Within r²SCAN, molybdenum phosphide (MoP) (space group P-6m2, #187) (WC-type phase, stretched in the [0001] direction under uniaxial stress conditions) (remark: this method missed its lab check; in r2SCAN an instability sets in before the peak) is found to have an ideal strength in tension (first peak of the true stress vs. strain curve) of 51.6 GPa and a ratio of theoretical strength to Young's modulus (σ$_{th}$/E) of 0.124.
Within r²SCAN on r²SCAN+rVV10 geometries, a surface N atom (bonded to 3 Si, and to Si of the adsorbate; 1.5 Å below the adsorbate-free surface's top heavy atom) beside the adsorbed product of the step SiCl3* → SiCl2* + Cl* (earlier: Si2Cl6 dissociates at its bond to SiCl3; SiCl3 = trichlorosilyl) on beta-Si$_{3}$N$_{4}$ (0001) (clean surface) (surface concentration Γ = 0.67 nm⁻²) (remark: the surface is metastable, as it has a lower form; the product may have lower forms) is found to have a net Bader charge of the nitrogen atom in the ground state of -2.31 e and a Q$_{Bader}$ of N (final state, incl. core-hole charge) of -1.76 e.
A Ga atom (with a share of the trapped electrons; neighbours O at 1.85, 1.90 and 1.94 Å; nearest metal Ga at 2.41 Å; 1.57 Å from the defect) at an O vacancy (charge 0; the missing O was bonded to 2 Ga and 1 Zn; nearest metals Ga at 1.4 Å, Ga at 1.6 Å, Zn at 2.3 Å, Ga at 2.8 Å and Ga at 3.2 Å) in amorphous Ga-Zn-O with Ga:Zn = 5:1 was studied in LAK on r²SCAN geometries (remark: such values missed their lab check; a learned potential made the glass), where its quadrupole interaction constant C_Q of the ⁷¹Ga nucleus equals -23.8 MHz and its EFG tensor asymmetry equals 0.47.
A Ga atom (bonded to 5 O; to 4 O without the defect; 3.43 Å from the defect) at interstitial H (charge -1; as H on metal; nearest metals Ga at 1.6 Å, Ga at 2.5 Å, Zn at 2.7 Å, Ga at 2.8 Å and Zn at 3.0 Å) in amorphous Ga-Zn-O with Ga:Zn = 1:1 was studied in r²SCAN (remark: not checked against measurements; a learned potential made the glass; usually not the lowest form at this charge; includes a lasting rearrangement of the glass; without the cell's charged background, about 0.2 eV higher per unit of positive charge; with the core hole its sign may differ), where its Ga 1s XPS binding energy shift (initial-state approximation) referenced to the mean of all Ga sites in the defect-free film equals -0.37 eV and its ΔE$_{B}$(Ga 1s, initial state) with respect to the same site in the defect-free cell equals -0.23 eV.
Within rev-vdW-DF2, CHC(O)CHC(O)O adsorbed on Pt(111) is found to have a net charge of the adsorbed species by Bader analysis of -0.69 e, an adsorption-induced work function change at a coverage of one adsorbate per 1.29 nm² of 0.35 eV and a highest unscaled harmonic adsorbate frequency ω$_{max}$ of 3012 cm-1.
the CH$_{2}$NH* → CHNH* + H* step on the (101) face of Al/Cu-terminated θ-CuAl$_{2}$ was studied in r²SCAN+rVV10//rev-vdW-DF2 (remark: the same calculation in rev-vdW-DF2 missed its lab check), where its forward activation barrier from the adsorbed reactant equals 1.11 eV and its E$_{TS}$ − E(gas-phase reactant) equals -0.76 eV.
the reaction Si2Cl6* → 2 SiCl3* on Si-terminated NiSi2(111) precovered with 5.2 CO per nm² (1.15 nm² cell) was studied in harmonic transition-state theory on r²SCAN+rVV10//rev-vdW-DF2 (remark: the same calculation in rev-vdW-DF2 missed its lab check on clean surfaces' barriers; only an estimate, as no saddle converged; may be too fast, as any rise to the separated fragments isn't counted), where its log₁₀ of the forward rate constant k$_{f}$ (s⁻¹) at 200 °C equals -1.1, its log₁₀ of the forward rate constant k$_{f}$ (s⁻¹) at 300 °C equals 1.2, its log₁₀ of the forward rate constant k$_{f}$ (s⁻¹) at 400 °C equals 2.8 and its common logarithm of the reaction probability per surface collision from the gas phase at 300 °C, layer blocking not included equals -10.5.
Within HSE06 on r²SCAN geometries, an O atom (bonded to 1 In and 2 Ga; 2.33 Å from the defect) at an O vacancy (charge +2; the missing O was bonded to 1 In and 2 Ga; nearest metals Ga at 2.0 Å, Ga at 2.1 Å, In at 2.2 Å, Ga at 3.3 Å and Ga at 3.5 Å) in amorphous In-Ga-O with In:Ga = 1:2 (remark: such values missed their lab check; a learned potential made the glass) is found to have an oxygen-17 quadrupolar coupling C_Q of 6.34 MHz.
The reaction N-H* + N-Hf(NH2)3* → (N)2Hf(NH2)2* + NH3 (condensation; following N-H* + HfCl4 → N-HfCl3* + HCl and then N-HfCl3* + NH3 → N-HfCl2(NH2)* + HCl and then N-HfCl2(NH2)* + NH3 → N-HfCl(NH2)2* + HCl and then N-HfCl(NH2)2* + NH3 → N-Hf(NH2)3* + HCl; the grafted Hf is bonded to one NH and one NH2 of the surface) on AlN(10-10) with Al-NH$_{2}$ and N-H surface groups, one on each top Al and N atom (surface supercell of 0.93 nm²) was studied in HSE06-D3(BJ)//r²SCAN+rVV10 (remark: not checked against measurements; the path ends above the lowest product, and the step's own rise may be far lower), where its effective energy barrier including the desorption step (largest climb from any state to any later state) equals 1.45 eV.
The (Li$_{Zn}$–Si$_{Ga}$) defect complex in indium gallium zinc oxide (InGaZnO$_{4}$) (space group P2/m, #10) (cation-ordered cell, M = 1 μB at charge +1, M = 0 μB at charge 0) was studied in DD-r²SCAN + one-dimensional multiphonon theory with HSE06 coupling (remark: from an extrapolated curve; such values missed their lab check badly, and real capture can be far faster), where its direct MPE hole capture cross section at 300 K (initial charge 0) equals 4.2e-16 cm².
Within HSE, the (F$_{O}$–Ga$_{Sn}$) defect complex in rutile SnO$_{2}$ (space group P4$_{2}$/mnm, #136) (charge +1, spin 1/2, about Cs symmetry, nucleus: Ga with 5 O at 1.89 to 2.18 Å, part of the defect, 2.18 Å from the atom with the most spin) (remark: the isotropic part lacks core polarization) is found to have a ⁶⁹Ga principal hyperfine coupling constant (smallest in magnitude) of -31.8 MHz, an intermediate-magnitude principal value of the ⁶⁹Ga hyperfine tensor of -33.5 MHz and a principal value of A(⁶⁹Ga) with the greatest magnitude of -35.4 MHz.
Within r²SCAN, an In atom (bonded to 4 O and 1 H; to 5 O without the defect; 1.94 Å from the defect) at interstitial H (charge -1; as H on metal; nearest metals In at 1.9 Å, In at 1.9 Å, Ga at 2.3 Å, In at 3.2 Å and Ga at 3.3 Å) in amorphous In-Ga-O with In:Ga = 2:1 (remark: not checked against measurements; a learned potential made the glass; usually not the lowest form at this charge; without the cell's charged background, about 0.2 eV higher per unit of positive charge; with the core hole its sign may differ) is found to have an In 1s XPS binding energy shift (initial-state approximation) referenced to the mean of all In sites in the defect-free film of 0.40 eV and a ΔE$_{B}$(In 1s, initial state) with respect to the same site in the defect-free cell of 0.29 eV.